First-principles data

According to r2SCAN, AgO2 (R-3m) has a D_calc of 6.01 g/cc, an energy relative to competing phases of 150 meV atom⁻¹, an atomization energy per atom of 2.81 eV/atom and an electronic density of states at the Fermi level N(EF) of 0.47 per eV per atom.
At the r2SCAN level, Rb2PbThF8 (Pm) shows a D_calc of 5.80 g/cc and an atomization energy per atom of 4.93 eV/atom.
According to r2SCAN, cubic Gd3SnC (#221) has a D_calc of 8.27 g/cc, an energy relative to competing phases of -73 meV atom⁻¹, an atomization energy per atom of 5.27 eV/atom and an electronic density of states at the Fermi level N(EF) of 0.30 per eV per atom.
According to r2SCAN, cubic Nb7C8 (#225) has a D_calc of 7.01 g/cc, an energy relative to competing phases of 266 meV atom⁻¹, an atomization energy per atom of 7.40 eV/atom and an electronic density of states at the Fermi level N(EF) of 0.23 per eV per atom.
According to r2SCAN+U, tetragonal BeV2O6 (#98) (spin polarization neglected) has a D_calc of 1.27 g/cc.
According to r2SCAN, monoclinic CrFeGe2 (#4) has a D_calc of 7.81 g/cc, an energy relative to competing phases of 93 meV atom⁻¹, an atomization energy per atom of 3.91 eV/atom and an electronic density of states at the Fermi level N(EF) of 0.27 per eV per atom.
At the r2SCAN level, tetragonal NaBF4 (#121) shows a D_calc of 2.64 g/cc, an energy relative to competing phases of 7 meV atom⁻¹ and an atomization energy per atom of 4.97 eV/atom. In the lab, NaBF4 (phase not stated) shows a density of 2.47 g/cm³ (298 K, orthorhombic crystals).
According to r2SCAN, beta-SbO2 (#15) has a D_calc of 6.61 g/cc and an atomization energy per atom of 4.24 eV/atom. Experiment gives SbO2 (phase not stated) a density of 6.64 g/cm³ (artificial, from specific gravity) and a cohesive energy of 4.1853 eV per atom (0 K).
At the r2SCAN+rVV10 level, cubic K2LiCoBr6 (#225) shows a D_calc of 3.94 g/cc, an energy relative to competing phases of 62 meV atom⁻¹ and an atomization energy per atom of 3.02 eV/atom.
At the r2SCAN+U level, monoclinic FeTiO3 (#5) shows a D_calc of 4.77 g/cc and an energy relative to competing phases of 45 meV atom⁻¹. In experiments on FeTiO3 (ilmenite, R-3), the density is 4.7 g/cm³.
According to r2SCAN+rVV10, CrO2H (Pa-3) has a D_calc of 4.80 g/cc, an energy relative to competing phases of 92 meV atom⁻¹ and an atomization energy per atom of 4.84 eV/atom. When CrO2H (bracewellite, Pnma) is measured, the density is 4.286 g/cm³ (calculated from X-ray cell).
According to r2SCAN, CsTl3F4 (P63mc) has a D_calc of 6.41 g/cc, an energy relative to competing phases of 27 meV atom⁻¹ and an atomization energy per atom of 3.41 eV/atom.